fluorinated wurtzite ZnO(10-10) with 11.9 F per nm², surface Zn atom (bonded to 3 F and O, and to Cl of the adsorbate; 1.4 Å below the adsorbate-free surface's top heavy atom) beside reacted SiH2Cl2 (split into ClFH2Si (with F from the slab, with no bond to the surface) and Cl (on Zn)), adsorption density 0.75 nm⁻²
functional: r2SCAN ΔSCF on r2SCAN+rVV10 geometries
remark: its lab check passed, but had no case like this; the surface is metastable, as it has a lower form; other products may be lower
Zn 2p3/2 CLS relative to the substrate component: 0.86 eV
Zn 2p3/2 BE shift from the substrate line (initial-state part only): 0.20 eV
final-state term of ΔEB(Zn 2p3/2) relative to the substrate peak: 0.66 eV